Simulation summary

[HSE06] cubic Co3Al (Fm-3m) (remark: without LO-TO splitting): highest Γ-point phonon frequency = 349 cm-1
[PBEsol] tetragonal AgZn2GaSe4 (I-42m), uniaxial strain ∥ [110]: +2.4% (remark: without LO-TO splitting): highest Γ-point phonon frequency = 243 cm-1
[rVV10] NiAsTe (P3m1) (remark: without LO-TO splitting): highest Γ-point phonon frequency = 217 cm-1
[r²SCAN] orthorhombic Sc3InN4 (Pmmm), +2.4% biaxial strain in (010), no Poisson relaxation (remark: without LO-TO splitting): highest Γ-point phonon frequency = 560 cm-1
[PET-OMat-S (machine-learned potential)] orthorhombic K3Na6As2P (Immm) (remark: without LO-TO splitting): highest Γ-point phonon frequency = 198 cm-1
[PBEsol] tetragonal AlCoB (P4/nmm) (remark: without LO-TO splitting): highest Γ-point phonon frequency = 586 cm-1
[HSE06] orthorhombic AcAg2BS4 (I222), uniaxially strained by -3.6% along [100], zero transverse strain (remark: without LO-TO splitting): highest Γ-point phonon frequency = 675 cm-1
[PBEsol] eta-Ti3N2 (remark: without LO-TO splitting): highest Γ-point phonon frequency = 562 cm-1